First-principles data

1. Ag₃Au₄CdIn in Cm, monoclinic: DFT-r2SCAN θ_D from elastic constants 162.1 K
2. O₅Sc₆ in C2/m, monoclinic: SevenNet-l3i5 (machine-learned potential) θ_D from elastic constants 574.0 K
3. ZrTiTe3 in P21/m: DFT-PBEsol θ_D from elastic constants 245.1 K
4. AlCMo₂ in R3m, rhombohedral: DFT-PBEsol θ_D from elastic constants 581.0 K
5. AlBi₂GaO₈ in Immm, orthorhombic: DFT-r2SCAN θ_D from elastic constants 505.9 K
6. GaPt₂Zr₂ in C2/c, monoclinic: DFT-PBEsol θ_D from elastic constants 264.3 K
7. GeNSr₂Zn in P2₁/m, monoclinic: DFT-PBEsol θ_D from elastic constants 278.6 K
8. B₄Co₂NiPt in Cm, monoclinic: DFT-r2SCAN θ_D from elastic constants 538.8 K
9. AlFe₂Si in P4/mmm, tetragonal: DFT-PBEsol θ_D from elastic constants 693.8 K
10. Ru3Pd4 in C2/m: PET-MAD-S 1.6 (machine-learned potential) θ_D from elastic constants 367.4 K
11. MoTaW₂ in P4mm, tetragonal: DFT-PBEsol θ_D from elastic constants 364.5 K
12. Sc2ZrNiCu2Ga3 in Amm2: PET-OMat-S (machine-learned potential) (remark: doubtful: it relaxed to a cell whose proportions differ from the given one's by over 8%) θ_D from elastic constants 353.0 K
13. RhV₄ in C2/m, monoclinic: DFT-PBEsol θ_D from elastic constants 473.3 K
14. Cu8Pt3 in C2/m: EAM (force field) θ_D from elastic constants 280.6 K
15. Br₃Cs₂I in Cm, monoclinic: CAM-B3LYP θ_D from elastic constants 71.03 K
16. CsHf₄K₃Te₈ in R3m, rhombohedral: PET-OMat-S (machine-learned potential) θ_D from elastic constants 171.5 K
17. ScRh6Ga5 in Cmmm: DFT-PBEsol θ_D from elastic constants 382.6 K
18. N₁₀Ta₃V₃ in Amm2, orthorhombic: MACE-MPA-0 (machine-learned potential) θ_D from elastic constants 482.9 K
19. Ag₂Br₄Zn in P-42m, tetragonal: GFN1-xTB (tight binding) θ_D from elastic constants 107.0 K
20. PtCoCu2 in I-4m2: EAM (force field) θ_D from elastic constants 295.9 K
21. K3Rb2AuO2Te in P-4m2: DFT-r2SCAN θ_D from elastic constants 180.0 K
22. HgLa₄Mg₂Sn in Pmmm, orthorhombic: DFT-PBEsol θ_D from elastic constants 187.0 K
23. NiAu6Cu5 in Immm: DFT-PBEsol θ_D from elastic constants 221.4 K
24. KNa₂P in Pmmn, orthorhombic: DFT-PBEsol θ_D from elastic constants 271.2 K
25. Cd₄SSe₄Zn in I-4, tetragonal: PET-MAD-S 1.6 (machine-learned potential) θ_D from elastic constants 204.3 K
26. Al₂Au₆Cu in Fmmm, orthorhombic: DFT-PBEsol θ_D from elastic constants 181.7 K
27. Cs₂Se₄SnZn in I-42m, tetragonal: DFT-PBEsol θ_D from elastic constants 158.7 K
28. Ge₄O₃Se₅ in P1, triclinic: MACE-MPA-0 (machine-learned potential) θ_D from elastic constants 202.1 K
29. AuCoCu₄Sn₆ in C2/m, monoclinic: DFT-PBEsol θ_D from elastic constants 281.5 K
30. HgS₆Zn₅ in P1, triclinic: PET-MAD-S 1.6+D3(BJ) (machine-learned potential) θ_D from elastic constants 331.0 K
31. Al₃As₄Cd₄GaS₄ in R3m, rhombohedral: DFT-PBEsol θ_D from elastic constants 291.0 K
32. Ag2PdF4 in P21/c: DFT-PBEsol θ_D from elastic constants 180.5 K